Computed values

- TlIn$_{18}$Sb$_{5}$S$_{36}$(101) surface (Pm, no. 6): DFT (r2SCAN) surface energy γ 0.1 J m-2
- Ge$_{2}$Si(101) surface (I4/mmm, no. 139): DFT (r2SCAN) surface energy γ 1.0 J m-2
- LiAsTeO$_{6}$ (P312, no. 149): DFT (r2SCAN) formation energy -1.4 eV per atom
- TlTaF$_{8}$ (P-1, no. 2): r2SCAN+rVV10 calculated density 5.24 g/cm3, cohesive energy E$_{c}$ 4.65 eV per atom
- Zr$_{4}$Au$_{2}$C$_{3}$ (P-3m1, no. 164): DFT (r2SCAN) atomic volume 16 Å3/atom
- antiperovskite La3AlN (Pm-3m): DFT (r2SCAN) atomic volume 27 Å3/atom
- LaCuSb$_{2}$(111) surface (P4/nmm, no. 129): DFT-PBEsol work function Φ 3.8 eV
- Ni$_{11}$IrTe$_{8}$ (Pm, no. 6), treated as non-magnetic: DFT (r2SCAN) calculated density 8.77 g/cm3, cohesive energy E$_{c}$ 3.95 eV per atom, density of states at the Fermi energy 0.731 per eV per atom
- Ca2BiSbO6 (R3): derived from HSE06, and from the study of self-trapping (r2SCAN, with the carrier's self-interaction removed), with any spin-orbit correction calculated E$_{g}$ (incl. any SOC shift) − STH level depth 1.93 eV
- LiBaZnInF$_{6}$ (F-43m, no. 216): hybrid DFT (HSE06) calculated energy gap 4.7 eV
- TbLu$_{3}$Br$_{6}$ (P2/m, no. 10): r2SCAN+rVV10 atomic volume 29 Å3/atom
- Ba$_{4}$Ni$_{21}$Ga$_{11}$ (Pmm2, no. 25): DFT (r2SCAN) atomic volume 16 Å3/atom
- Cd$_{14}$SnTe$_{16}$ (Cm, no. 8): hybrid DFT (HSE06) calculated energy gap 1.0 eV
- In$_{3}$Bi(221) surface (Pm-3m, no. 221): r2SCAN+rVV10 (remark: perhaps lowered by a distortion) surface energy γ 0.5 J m-2
- LaYO$_{3}$ (R-3, no. 148): r2SCAN+U, at the ground state's structure estimated energy separation from the Ce³⁺ 5d state to the conduction band minimum 0.45 eV
- delafossite AgScO$_{2}$, neutral vacant oxygen site: hybrid DFT (HSE06) total magnetic moment change ΔM upon vacancy formation 0.00 Bohr magnetons
- TiCoB3 (Cmcm), (111) surface, no spin: DFT (r2SCAN) surface energy γ 3.0 J m-2
- Sr5Ir4As4Cl2F4 (I4/mmm): r2SCAN+rVV10 formation energy -2.2 eV per atom
- CsCrGeSeS$_{3}$ (R-3, no. 148): DFT (r2SCAN) formation energy -0.9 eV per atom
- PbCu16Be7SnSi7Te32 (P-42m): HSEsol atomic volume 25 Å3/atom
- Cs3BiSe4 (Pnma): r2SCAN+rVV10 calculated density 4.47 g/cm3, decomposition energy (negative if stable) 88 meV atom⁻¹, cohesive energy E$_{c}$ 2.92 eV per atom
- CsInSe$_{2}$ (P2/m, no. 10), treated as non-magnetic: r2SCAN+rVV10 formation energy -1.0 eV per atom
- TiGe2O6 (C2/c): DFT (r2SCAN) formation energy -2.2 eV per atom
- PdThOTe(001) surface (P4/nmm, no. 129): DFT (r2SCAN) surface energy γ 0.5 J m-2